## InB$_{2}$N$_{2}$P (P3m1)
GGA-PBEsol results
hole conductivity effective mass (directional harmonic mean): 0.318 m₀